Relaxed structures from a DFT study of these cases:
- Sn on Ga's site with added F near the interface of amorphous HfO2 on amorphous InGaZnO4
- Sn on Ga's site near the interface of amorphous HfO2 on amorphous InGaZnO4

They can include metastable forms and reference structures, such as a clean host or a free molecule. Learned potentials proposed many of the starting structures, and made any amorphous part.

A periodic cell (FGa19Hf40In20O160SnZn20, charge +2), relaxed in r2SCAN:
261
Lattice="11 0 0 0 11 0 0 0 26.3517" pbc="T T T"
O 7.87 1.018 0.084
O 6.076 8.39 0.085
In 1.739 9.323 0.215
O 4.407 5.723 0.444
O 5.209 0.091 0.467
Ga 0.874 4.366 0.72
O 3.449 8.271 0.68
In 9.522 2.184 0.895
O 10.376 5.607 0.879
Zn 5.242 2.041 0.993
O 0.221 7.979 1.117
Zn 7.007 7.516 1.574
O 7.601 9.773 1.556
O 7.188 5.422 1.702
In 4.851 9.568 1.813
In 9.721 9.598 1.833
O 0.781 10.301 1.84
In 1.896 1.057 1.906
Zn 7.263 0.596 2.038
O 0.794 2.874 1.996
O 1.866 5.403 1.965
O 3.683 2.156 2.182
Ga 9.009 5.509 2.231
In 3.662 6.613 2.245
O 6.684 2.417 2.322
O 8.799 7.466 2.262
Ga 0.672 6.793 2.466
O 9.263 0.815 2.603
O 9.24 3.657 2.642
Zn 2.941 3.78 2.846
O 5.4 7.759 2.766
O 3.239 10.456 2.837
Zn 6.233 4.189 2.939
O 2.003 7.839 3.137
O 4.526 4.854 3.427
O 5.887 10.896 3.375
O 10.467 5.946 3.619
Ga 1.649 9.628 3.562
Zn 4.254 0.956 3.701
In 0.117 3.863 3.798
Zn 8.197 2.445 3.883
O 10.344 9.289 3.894
O 1.248 0.619 4.075
O 2.014 4.008 4.548
O 7.707 5.98 4.511
In 9.146 7.613 4.498
In 10.211 0.363 4.565
In 5.84 7.188 4.733
Ga 6.855 10.389 4.834
O 3.728 6.823 4.887
O 6.768 3.278 4.994
O 7.321 8.664 4.964
O 10.181 2.599 5.141
O 8.179 0.695 5.193
O 3.765 1.744 5.373
O 2.098 9.432 5.424
In 3.687 4.795 5.494
Ga 7.293 4.803 5.875
In 2.057 0.619 6.063
Zn 5.435 2.171 6.08
Ga 3.039 7.994 6.083
O 5.999 0.082 6.334
O 5.671 5.602 6.277
O 9.936 7.508 6.449
O 10.98 10.726 6.445
O 4.786 8.47 6.696
Zn 0.434 8.775 6.685
Ga 10.648 2.992 6.89
Ga 7.756 0.977 7.058
O 0.127 4.72 7.219
O 1.853 7.371 7.323
O 8.366 4.847 7.371
O 3.326 4.425 7.494
Ga 9.817 6.022 7.477
Ga 4.916 10.129 7.482
O 1.023 1.892 7.567
O 9.211 2.137 7.742
O 6.487 2.242 7.705
Zn 5.597 6.955 7.678
O 3.194 10.745 7.683
Zn 1.765 5.535 7.976
O 8.47 10.558 7.979
In 10.418 0.328 8.386
O 7.202 7.233 8.679
O 0.664 9.48 8.726
In 7.849 3.425 8.943
Zn 2.051 2.248 9.121
O 5.768 10.394 9.092
Ga 4.227 4.506 9.176
O 4.534 6.394 9.166
O 10.37 6.477 9.221
In 7.671 9.141 9.192
Ga 2.387 10.014 9.199
Zn 5.519 1.439 9.416
O 3.946 2.686 9.534
Ga 10.997 8.16 9.855
O 3.644 8.871 9.934
O 6.135 4.422 9.979
O 2.392 5.349 9.971
O 2.211 0.467 10.255
O 10.158 0.823 10.338
O 7.209 1.903 10.309
Ga 3.172 7.06 10.416
O 9.392 8.797 10.398
In 6.346 6.524 10.525
O 9.101 3.883 10.592
Ga 9.673 5.621 10.719
O 1.376 2.772 10.906
O 1.437 7.82 10.954
O 6.643 8.77 11.076
Sn 4.96 9.845 11.156
O 4.986 0.794 11.28
In 8.411 0.681 11.43
Zn 0.675 0.601 11.502
Ga 1.688 4.461 11.542
In 3.337 1.973 11.593
O 8.206 6.336 11.569
Zn 6.736 3.3 11.728
O 4.548 6.752 11.733
O 0.039 5.263 11.896
O 3.432 4.046 12.155
In 8.673 8.301 12.398
In 9.854 3.272 12.544
O 8.997 10.273 12.729
Ga 1.182 8.28 12.829
O 0.999 10.1 12.758
O 7.924 2.135 12.937
Ga 4.434 5.35 12.895
O 4.147 9.352 12.909
O 10.833 1.57 13.114
O 6.14 4.537 13.13
O 10.506 7.555 13.294
F 6.481 10.74 13.274
O 2.755 1.228 13.429
O 2.112 6.743 13.447
O 1.104 3.943 13.647
Zn 7.688 5.805 13.723
O 7.221 7.667 13.729
Zn 5.672 8.669 13.893
Zn 10.411 10.695 13.9
O 9.375 4.698 13.983
Zn 2.878 10.384 14.042
Hf 0.283 5.792 14.141
Hf 1.362 2.176 14.516
Hf 7.169 1.062 14.701
O 4.307 5.639 14.727
O 1.834 8.825 14.878
O 5.477 2.322 15.151
O 8.73 10.973 15.312
Hf 5.634 4.303 15.44
Hf 3.054 7.247 15.352
O 0.483 0.296 15.48
O 4.795 8.333 15.57
O 7.323 5.252 15.669
O 8.266 2.479 15.762
O 1.682 5.763 15.828
O 2.754 2.68 15.944
O 10.932 2.789 15.93
O 10.227 6.053 15.903
O 5.917 10.915 15.921
O 3.091 10.846 16.031
Hf 9.174 4.315 16.18
Hf 9.787 1.172 16.515
Hf 4.383 1.265 16.586
Hf 1.252 9.776 16.729
O 7.533 7.875 16.948
Hf 5.996 9.185 17.083
O 2.409 7.885 17.239
O 10.785 8.277 17.159
O 5.363 4.408 17.378
Hf 0.6 6.444 17.447
Hf 1.702 3.354 17.581
O 10.86 4.369 17.67
O 10.28 10.624 17.778
O 8.3 4.654 17.967
O 5.794 1.566 18.076
Hf 6.776 6.147 18.146
O 5.14 7.543 18.089
Hf 9.007 8.722 18.153
O 9.239 1.963 18.32
O 3.407 2.304 18.343
O 7.532 10.139 18.35
O 2.115 10.313 18.412
O 2.093 5.16 18.587
O 4.872 10.101 18.59
O 0.924 1.996 18.771
Hf 3.48 8.56 19.054
Hf 5.195 3.293 19.175
Hf 9.785 3.746 19.293
O 10.576 6.201 19.334
O 8.125 7.199 19.276
Hf 6.264 0.324 19.739
Hf 9.806 0.437 19.662
O 5.829 5.346 19.741
Hf 2.538 0.858 19.754
O 1.64 7.806 19.76
O 9.978 9.135 19.941
O 6.801 2.544 20.212
O 4.533 1.305 20.439
Hf 1.357 5.795 20.39
O 8.609 4.76 20.535
O 8.124 0.105 20.742
O 0.554 0.225 20.703
O 0.362 4.083 20.746
O 4.243 7.654 20.712
O 2.949 9.958 20.672
O 9.68 2.204 20.793
O 4.131 3.875 20.8
Hf 9.249 6.635 20.947
Hf 0.781 9.151 21.094
O 2.257 2.066 21.425
O 5.982 9.976 21.479
Hf 4.66 5.756 21.587
Hf 7.522 3.573 21.776
O 0.127 7.063 21.786
Hf 0.364 2.297 21.904
O 7.93 7.836 21.879
O 2.53 5.955 22.001
Hf 4.11 2.37 22.33
O 6.495 5.238 22.304
Hf 4.173 9.25 22.281
Hf 7.911 9.8 22.342
O 10.079 9.596 22.567
O 2.077 8.699 22.65
O 4.001 0.253 22.86
O 6.153 2.448 22.915
O 8.929 5.618 22.878
O 5.089 7.405 23.132
O 4.142 4.318 23.21
O 8.707 2.91 23.288
O 0.597 0.85 23.478
Hf 1.513 6.968 23.465
O 0.401 3.439 23.556
Hf 7.245 6.753 23.575
O 8.499 0.148 23.99
O 7.272 8.796 24.089
O 3.272 2.164 24.324
Hf 9.682 4.428 24.384
Hf 10.384 10.449 24.38
O 3.954 9.288 24.538
O 6.109 0.321 24.568
Hf 7.302 2.001 24.583
O 0.068 6.042 24.615
O 2.935 6.339 24.73
Hf 4.113 0.269 24.877
O 5.866 5.825 24.893
O 0.581 8.652 24.893
Hf 1.194 2.08 25.026
Hf 3.99 4.34 25.164
O 8.459 6.363 25.278
Hf 4.556 7.425 25.319
O 5.575 3.079 25.739
O 8.236 3.591 25.662
Hf 7.248 10.023 25.761
O 10.778 0.821 25.943
O 10.742 3.351 25.945
Hf 10.135 7.292 25.884
O 9.28 9.281 25.928
O 2.256 3.708 26.022
O 2.376 0.406 26.115
Zn 6.828 4.822 26.262

A periodic cell (FGa19Hf40In20O160SnZn20, charge +2), relaxed in r2SCAN:
261
Lattice="11 0 0 0 11 0 0 0 26.3517" pbc="T T T"
O 7.894 1.006 0.074
O 6.103 8.377 0.068
In 1.762 9.309 0.21
O 4.439 5.711 0.429
O 5.229 0.082 0.456
Ga 0.896 4.359 0.706
O 3.477 8.262 0.665
In 9.543 2.177 0.886
O 10.389 5.592 0.857
Zn 5.262 2.032 0.984
O 0.243 7.965 1.108
O 7.618 9.763 1.542
Zn 7.03 7.512 1.564
O 7.208 5.417 1.694
In 4.872 9.564 1.806
In 9.739 9.591 1.822
O 0.8 10.292 1.827
In 1.914 1.051 1.892
O 1.888 5.4 1.947
Zn 7.284 0.588 2.03
O 0.815 2.871 1.985
O 3.7 2.152 2.169
Ga 9.031 5.501 2.216
In 3.687 6.606 2.224
O 8.822 7.459 2.249
O 6.701 2.409 2.318
Ga 0.698 6.788 2.462
O 9.284 0.801 2.588
O 9.258 3.648 2.632
Zn 2.958 3.774 2.836
O 5.422 7.754 2.751
O 3.256 10.454 2.823
Zn 6.25 4.185 2.931
O 2.03 7.836 3.124
O 4.543 4.854 3.414
O 5.903 10.89 3.366
Ga 1.665 9.626 3.549
O 10.487 5.939 3.603
Zn 4.272 0.952 3.69
In 0.135 3.855 3.788
Zn 8.207 2.448 3.879
O 10.365 9.283 3.883
O 1.258 0.622 4.057
O 2.031 4.017 4.536
O 7.727 5.981 4.506
In 9.166 7.61 4.487
In 10.221 0.361 4.55
In 5.863 7.194 4.721
Ga 6.868 10.393 4.832
O 3.755 6.836 4.877
O 6.776 3.287 4.988
O 7.342 8.67 4.951
O 10.193 2.601 5.133
O 8.189 0.706 5.182
O 3.776 1.746 5.357
O 2.114 9.439 5.408
In 3.707 4.809 5.477
Ga 7.305 4.808 5.873
In 2.066 0.625 6.045
Zn 5.438 2.183 6.077
Ga 3.062 8.008 6.07
O 6.008 0.094 6.327
O 5.688 5.617 6.271
O 9.952 7.505 6.438
O 10.991 10.722 6.425
O 4.801 8.492 6.693
Zn 0.45 8.773 6.67
Ga 10.656 2.998 6.882
Ga 7.756 0.992 7.05
O 0.132 4.726 7.216
O 1.87 7.376 7.299
O 8.37 4.854 7.375
O 1.033 1.895 7.548
O 3.345 4.428 7.474
Ga 9.82 6.028 7.477
Ga 4.921 10.15 7.482
O 9.216 2.146 7.734
O 6.49 2.258 7.701
Zn 5.617 6.977 7.666
O 3.194 10.756 7.67
Zn 1.779 5.54 7.942
O 8.466 10.559 7.952
In 10.417 0.324 8.357
O 7.207 7.264 8.68
O 0.666 9.479 8.711
In 7.859 3.43 8.947
Zn 2.074 2.255 9.095
O 5.76 10.433 9.097
Ga 4.244 4.526 9.155
O 4.542 6.413 9.15
O 10.352 6.485 9.223
In 7.665 9.175 9.203
Ga 2.384 10.026 9.187
Zn 5.515 1.47 9.434
O 3.95 2.719 9.545
Ga 10.985 8.169 9.846
O 2.395 5.375 9.931
O 3.645 8.893 9.927
O 6.142 4.442 9.975
O 2.22 0.489 10.232
O 10.159 0.804 10.305
O 7.217 1.91 10.311
Ga 3.177 7.081 10.396
O 9.389 8.82 10.402
In 6.338 6.552 10.519
O 9.077 3.897 10.627
Ga 9.651 5.637 10.728
O 1.369 2.8 10.866
O 1.434 7.823 10.932
O 6.621 8.794 11.072
Sn 4.946 9.884 11.16
O 4.955 0.835 11.296
In 8.449 0.725 11.45
Zn 0.686 0.636 11.464
Ga 1.665 4.499 11.472
In 3.307 2.016 11.617
O 8.188 6.367 11.565
Zn 6.749 3.335 11.721
O 4.536 6.756 11.726
O 0.039 5.299 11.889
O 3.364 4.086 12.181
In 8.656 8.325 12.398
In 9.847 3.307 12.596
O 1.039 10.108 12.715
Ga 1.183 8.286 12.798
O 8.97 10.293 12.755
Ga 4.401 5.371 12.909
O 4.1 9.376 12.898
O 10.805 1.556 13.032
O 7.893 2.157 12.952
O 6.111 4.546 13.142
F 6.418 10.726 13.248
O 10.499 7.589 13.285
O 2.669 1.286 13.444
O 2.108 6.762 13.437
O 0.993 3.944 13.686
Zn 7.631 5.854 13.739
O 7.185 7.706 13.718
Zn 10.447 10.687 13.84
Zn 5.642 8.72 13.88
O 9.302 4.77 13.962
Zn 2.811 10.421 14.006
Hf 0.266 5.823 14.143
Hf 1.249 2.18 14.56
Hf 7.047 1.091 14.68
O 4.298 5.64 14.749
O 1.8 8.85 14.875
O 5.309 2.315 15.125
Hf 3.044 7.281 15.338
O 8.541 10.975 15.338
Hf 5.628 4.287 15.431
O 0.368 0.306 15.477
O 4.787 8.351 15.56
O 10.574 2.755 15.689
O 7.277 5.316 15.715
O 8.009 2.519 15.801
O 1.674 5.812 15.801
O 10.213 6.038 15.912
O 5.811 10.917 15.911
O 2.578 2.687 16.025
O 3.001 10.882 16.012
Hf 9.134 4.297 16.127
Hf 9.621 1.151 16.484
Hf 4.339 1.245 16.601
Hf 1.217 9.805 16.727
O 7.542 7.889 16.93
Hf 5.993 9.187 17.072
O 2.403 7.904 17.229
O 10.78 8.271 17.155
O 5.34 4.37 17.366
Hf 0.605 6.439 17.429
O 10.948 4.281 17.586
Hf 1.817 3.39 17.749
O 10.258 10.633 17.762
O 8.349 4.654 17.953
O 5.807 1.544 18.069
Hf 6.813 6.138 18.079
O 5.15 7.535 18.06
Hf 9.01 8.732 18.141
O 9.241 1.97 18.316
O 7.52 10.142 18.332
O 3.454 2.27 18.39
O 2.106 10.324 18.41
O 2.158 5.235 18.606
O 4.86 10.095 18.577
O 0.946 2.006 18.851
Hf 3.481 8.549 19.035
Hf 5.261 3.282 19.174
O 8.148 7.185 19.243
Hf 9.842 3.752 19.253
O 10.589 6.13 19.298
Hf 6.291 0.31 19.733
Hf 9.841 0.453 19.653
O 5.873 5.332 19.698
Hf 2.566 0.826 19.788
O 1.631 7.818 19.75
O 9.992 9.13 19.928
O 6.844 2.519 20.211
Hf 1.377 5.824 20.405
O 4.571 1.279 20.457
O 8.644 4.74 20.505
O 8.16 0.095 20.729
O 0.572 0.216 20.72
O 0.423 4.08 20.721
O 4.253 7.631 20.686
O 2.969 9.938 20.667
O 9.701 2.224 20.786
O 4.168 3.86 20.781
Hf 9.259 6.611 20.917
Hf 0.779 9.147 21.1
O 2.294 2.052 21.442
O 6.012 9.951 21.463
Hf 4.694 5.74 21.561
Hf 7.588 3.552 21.766
O 0.137 7.045 21.769
Hf 0.396 2.305 21.891
O 7.959 7.817 21.861
O 2.558 5.948 22.004
Hf 4.152 2.359 22.326
O 6.529 5.219 22.269
Hf 4.2 9.23 22.269
Hf 7.94 9.782 22.328
O 2.095 8.686 22.641
O 10.105 9.575 22.563
O 4.029 0.234 22.851
O 6.196 2.443 22.905
O 8.948 5.581 22.853
O 5.115 7.386 23.107
O 4.174 4.309 23.194
O 8.749 2.886 23.296
O 0.614 0.846 23.468
O 0.433 3.439 23.544
Hf 1.54 6.959 23.466
Hf 7.27 6.731 23.553
O 8.522 0.129 23.978
O 7.296 8.778 24.071
O 3.308 2.152 24.318
Hf 9.705 4.422 24.383
Hf 10.408 10.443 24.375
O 3.985 9.269 24.519
O 6.133 0.312 24.559
Hf 7.328 1.992 24.579
O 0.09 6.034 24.604
O 2.96 6.33 24.724
Hf 4.137 0.253 24.867
O 5.895 5.81 24.871
O 0.605 8.642 24.887
Hf 1.22 2.07 25.012
Hf 4.016 4.327 25.149
O 8.488 6.349 25.251
Hf 4.589 7.411 25.304
O 5.6 3.07 25.732
O 8.257 3.585 25.661
Hf 7.272 10.01 25.746
O 10.803 0.811 25.934
O 10.766 3.336 25.933
Hf 10.156 7.284 25.873
O 9.302 9.271 25.919
O 2.279 3.701 26.007
O 2.399 0.392 26.101
Zn 6.841 4.811 26.257

A periodic cell (FGa19Hf40In20O160SnZn20), relaxed in r2SCAN:
261
Lattice="11 0 0 0 11 0 0 0 26.3517" pbc="T T T"
O 7.895 1.04 0.05
O 6.068 8.392 0.078
In 1.745 9.32 0.2
O 4.383 5.705 0.44
O 5.213 0.078 0.464
Ga 0.866 4.344 0.706
O 3.446 8.267 0.674
In 9.552 2.144 0.888
O 10.383 5.598 0.869
Zn 5.264 2.014 0.993
O 0.227 7.963 1.106
O 7.63 9.758 1.524
Zn 7.002 7.49 1.552
O 7.192 5.412 1.68
In 4.868 9.553 1.808
In 9.711 9.57 1.83
O 0.771 10.283 1.829
In 1.901 1.035 1.892
O 0.769 2.835 1.967
O 1.851 5.364 1.972
Zn 7.288 0.577 2.061
O 3.681 2.139 2.177
Ga 9.006 5.494 2.213
In 3.649 6.601 2.203
O 8.801 7.441 2.281
O 6.644 2.393 2.372
Ga 0.66 6.766 2.453
O 9.29 0.812 2.609
O 9.237 3.644 2.625
Zn 2.956 3.77 2.829
O 5.393 7.729 2.756
O 3.228 10.433 2.815
Zn 6.221 4.188 2.886
O 1.997 7.806 3.131
O 4.532 4.854 3.433
O 5.86 10.833 3.391
Ga 1.642 9.602 3.54
O 10.475 5.916 3.621
Zn 4.258 0.931 3.689
In 0.118 3.835 3.772
Zn 8.168 2.436 3.852
O 10.355 9.266 3.896
O 1.247 0.601 4.067
O 2.017 3.964 4.531
O 7.715 5.941 4.527
In 9.146 7.584 4.482
In 10.209 0.346 4.553
In 5.844 7.137 4.706
Ga 6.847 10.346 4.828
O 3.73 6.809 4.903
O 6.79 3.249 5.04
O 7.317 8.621 4.982
O 10.184 2.578 5.125
O 8.176 0.658 5.176
O 3.773 1.705 5.376
O 2.09 9.409 5.407
In 3.682 4.779 5.474
Ga 7.296 4.78 5.906
In 2.051 0.591 6.046
Zn 5.449 2.147 6.066
Ga 3.04 7.987 6.083
O 6.006 0.061 6.329
O 5.682 5.604 6.297
O 9.933 7.488 6.443
O 10.973 10.71 6.448
O 4.776 8.47 6.711
Zn 0.426 8.768 6.673
Ga 10.661 2.961 6.864
Ga 7.764 0.947 7.03
O 0.142 4.69 7.178
O 1.849 7.366 7.322
O 8.362 4.854 7.417
O 3.299 4.401 7.458
Ga 9.846 5.99 7.455
Ga 4.898 10.137 7.472
O 1.019 1.86 7.553
O 9.232 2.101 7.727
O 6.52 2.22 7.692
Zn 5.594 6.973 7.683
O 3.165 10.716 7.668
O 8.487 10.513 7.928
Zn 1.758 5.531 7.975
In 10.416 0.307 8.409
O 0.682 9.465 8.727
O 7.116 7.292 8.808
In 7.903 3.35 8.97
Zn 2.061 2.21 9.083
Ga 4.196 4.459 9.133
O 5.727 10.456 9.072
O 4.56 6.328 9.15
O 10.429 6.447 9.187
In 7.743 9.159 9.22
Ga 2.413 9.969 9.209
Zn 5.548 1.484 9.386
O 3.932 2.643 9.471
O 6.122 4.29 9.903
O 2.41 5.343 9.931
Ga 0.06 8.116 9.851
O 3.741 8.87 9.91
O 2.23 0.44 10.245
O 7.268 1.833 10.316
O 10.046 0.695 10.383
Ga 3.248 7.051 10.394
O 9.464 8.731 10.429
O 9.229 3.839 10.534
In 6.388 6.282 10.518
Ga 9.752 5.583 10.7
O 1.373 2.761 10.851
O 1.533 7.823 10.913
Sn 5.017 9.973 11.113
O 6.971 9.482 11.16
O 5.043 0.932 11.339
In 8.246 0.394 11.487
Zn 0.639 0.56 11.454
Ga 1.703 4.444 11.512
O 8.257 6.301 11.497
In 3.297 1.971 11.577
O 4.657 6.75 11.699
Zn 6.584 3.033 11.773
O 0.124 5.329 11.868
O 3.485 4.064 12.036
In 8.759 8.275 12.444
In 9.719 3.115 12.494
O 1.146 10.082 12.682
Ga 1.288 8.269 12.811
O 4.197 9.364 12.811
O 7.889 1.987 12.944
Ga 4.447 5.342 12.872
O 9.072 10.224 12.924
O 6.136 4.455 13.034
O 10.909 1.574 13.097
O 10.604 7.545 13.277
O 2.814 1.255 13.44
O 2.215 6.723 13.404
F 6.456 10.708 13.397
O 1.243 3.955 13.59
Zn 7.705 5.718 13.618
O 7.186 7.566 13.556
Zn 5.705 8.652 13.841
O 9.442 4.634 13.892
Zn 10.617 10.64 13.851
Zn 2.969 10.384 14.012
Hf 0.34 5.758 14.079
Hf 1.407 2.206 14.488
O 4.347 5.616 14.697
Hf 7.182 1.005 14.795
O 1.87 8.796 14.852
O 5.504 2.305 15.187
Hf 3.097 7.243 15.34
Hf 5.654 4.279 15.44
O 0.486 0.266 15.477
O 7.367 5.182 15.543
O 4.823 8.327 15.521
O 8.63 10.906 15.541
O 8.346 2.469 15.708
O 1.711 5.756 15.797
O 10.256 6.027 15.828
O 2.789 2.686 15.945
O 10.997 2.785 15.919
O 3.088 10.841 16.019
O 5.87 10.903 15.967
Hf 9.199 4.305 16.135
Hf 9.823 1.141 16.514
Hf 4.376 1.247 16.607
Hf 1.302 9.762 16.712
O 7.546 7.858 16.936
O 10.795 8.266 17.126
Hf 5.999 9.155 17.074
O 2.434 7.878 17.226
O 5.407 4.426 17.371
Hf 0.604 6.433 17.399
Hf 1.701 3.34 17.562
O 10.863 4.372 17.647
O 10.306 10.613 17.805
O 8.306 4.668 17.911
O 5.814 1.578 18.082
O 5.155 7.549 18.095
Hf 9.019 8.73 18.13
Hf 6.768 6.157 18.188
O 9.251 1.958 18.303
O 3.412 2.304 18.348
O 7.524 10.113 18.362
O 2.123 10.306 18.413
O 2.096 5.156 18.558
O 4.871 10.106 18.584
O 0.931 1.984 18.757
Hf 3.5 8.559 19.06
Hf 5.206 3.29 19.178
Hf 9.778 3.751 19.264
O 10.585 6.212 19.304
O 8.133 7.213 19.275
Hf 6.27 0.321 19.724
Hf 9.816 0.439 19.66
O 5.819 5.349 19.749
Hf 2.55 0.853 19.754
O 1.655 7.808 19.753
O 9.988 9.117 19.932
O 6.816 2.564 20.211
O 4.546 1.309 20.435
Hf 1.362 5.799 20.358
O 8.602 4.772 20.494
O 8.133 0.106 20.734
O 0.562 0.224 20.699
O 0.361 4.089 20.717
O 4.242 7.653 20.72
O 2.961 9.961 20.672
O 9.691 2.213 20.771
O 4.139 3.87 20.805
Hf 9.259 6.641 20.929
Hf 0.786 9.148 21.082
O 2.265 2.067 21.419
O 5.993 9.971 21.474
Hf 4.662 5.756 21.591
Hf 7.539 3.595 21.776
O 0.135 7.056 21.768
Hf 0.371 2.309 21.888
O 7.948 7.834 21.874
O 2.528 5.936 21.98
Hf 4.127 2.368 22.332
O 6.5 5.244 22.298
Hf 4.183 9.245 22.282
Hf 7.907 9.795 22.334
O 2.085 8.69 22.638
O 10.098 9.584 22.55
O 8.929 5.589 22.846
O 4.013 0.25 22.859
O 6.17 2.456 22.905
O 5.098 7.414 23.125
O 4.153 4.316 23.219
O 8.742 2.893 23.262
Hf 1.528 6.956 23.446
O 0.599 0.853 23.458
O 0.424 3.444 23.54
Hf 7.243 6.749 23.572
O 8.518 0.148 23.959
O 7.279 8.798 24.085
O 3.276 2.153 24.319
Hf 9.688 4.428 24.364
Hf 10.391 10.442 24.359
O 3.959 9.284 24.534
O 6.126 0.32 24.563
Hf 7.335 1.988 24.568
O 0.083 6.033 24.597
O 2.942 6.338 24.71
Hf 4.133 0.263 24.873
O 5.896 5.844 24.893
O 0.599 8.644 24.877
Hf 1.207 2.07 25.006
Hf 3.997 4.342 25.18
O 8.49 6.369 25.247
Hf 4.572 7.412 25.316
O 8.233 3.608 25.613
O 5.571 3.073 25.747
Hf 7.261 10.024 25.772
O 10.805 0.8 25.926
O 10.736 3.332 25.924
Hf 10.155 7.293 25.858
O 9.298 9.272 25.895
O 2.254 3.699 26.014
O 2.389 0.398 26.11
Zn 6.821 4.802 26.243
